Relaxed structures from a DFT study of the gas-phase addition Ta((CH3)3CN)(N(CH3)2)3 + SiH2Cl2 → Ta(SiH2ClNC(CH3)3)(N(CH3)2)3Cl

They can include metastable forms and fragments. Learned potentials proposed many of the starting structures.

A free molecule (10 C, 2 Cl, 29 H, 4 N, 1 Si and 1 Ta atoms, singlet), relaxed in ωB97X-D3(BJ):
47
pbc="F F F"
Ta -0.224 0.375 -0.618
C -2.287 0.303 2.67
H -2.858 0.155 1.743
H -2.766 -0.267 3.482
H -2.339 1.373 2.925
C -0.831 -0.148 2.486
C -0.807 -1.634 2.116
H -1.226 -2.237 2.936
H -1.411 -1.816 1.216
H 0.22 -1.978 1.925
C -0.055 0.067 3.792
H -0.501 -0.527 4.605
H -0.081 1.124 4.104
H 1 -0.228 3.684
N -0.206 0.646 1.396
Si 0.284 2.255 1.581
H -0.645 3.148 2.302
H 0.465 2.685 0.17
Cl 2.133 2.526 2.466
C -0.468 -2.612 -1.191
H 0.432 -2.593 -0.567
H -0.198 -3.006 -2.188
H -1.186 -3.32 -0.737
N -1.061 -1.285 -1.301
C -2.291 -1.36 -2.085
H -2.082 -1.759 -3.094
H -2.765 -0.378 -2.181
H -3.016 -2.038 -1.598
C 2.322 -0.836 -1.661
H 1.729 -0.623 -2.559
H 2.529 -1.922 -1.631
H 3.294 -0.317 -1.751
N 1.617 -0.413 -0.454
C 2.423 -0.734 0.71
H 3.43 -0.287 0.624
H 1.955 -0.352 1.622
H 2.558 -1.829 0.812
C -0.435 1.657 -3.319
H -1.253 0.924 -3.341
H -0.897 2.662 -3.323
H 0.154 1.536 -4.248
N 0.412 1.464 -2.155
C 1.579 2.321 -2.167
H 1.302 3.389 -2.075
H 2.144 2.201 -3.111
H 2.251 2.072 -1.333
Cl -2.344 1.616 -0.679

An intermediate (10 C, 2 Cl, 29 H, 4 N, 1 Si and 1 Ta atoms, singlet), relaxed in ωB97X-D3(BJ):
47
pbc="F F F"
Ta 0.167 -0.67 0.274
C 0.564 2.606 -0.808
H 1.599 2.322 -1.055
H 0.425 3.667 -1.069
H 0.422 2.499 0.273
C -0.427 1.732 -1.587
C -0.301 2.122 -3.072
H -0.99 1.565 -3.723
H 0.723 1.973 -3.44
H -0.552 3.189 -3.18
C -1.86 2.015 -1.11
H -1.96 1.782 -0.039
H -2.126 3.074 -1.258
H -2.58 1.395 -1.666
N -0.137 0.288 -1.351
C 2.957 -1.516 -0.617
H 2.592 -0.998 -1.515
H 3.141 -2.572 -0.885
H 3.922 -1.061 -0.324
N 1.99 -1.411 0.463
C 2.424 -2.071 1.682
H 2.575 -3.154 1.524
H 3.377 -1.645 2.047
H 1.678 -1.943 2.482
C -1.477 -2.16 2.317
H -2.328 -1.784 2.915
H -0.555 -1.928 2.873
H -1.571 -3.26 2.25
N -1.452 -1.546 1.002
C -2.678 -1.767 0.252
H -2.848 -2.844 0.072
H -2.635 -1.266 -0.725
H -3.55 -1.367 0.803
C 1.588 1.191 2.25
H 1.597 2.292 2.142
H 1.738 0.963 3.322
H 2.436 0.789 1.681
N 0.333 0.626 1.773
C -0.795 1.183 2.505
H -0.882 2.273 2.335
H -0.675 1.026 3.593
H -1.735 0.712 2.186
Cl -0.048 -2.544 -1.615
Si -0.396 -0.839 -2.882
H 0.84 -0.338 -3.509
H -1.812 -0.421 -2.971
Cl -0.722 -2.178 -4.616
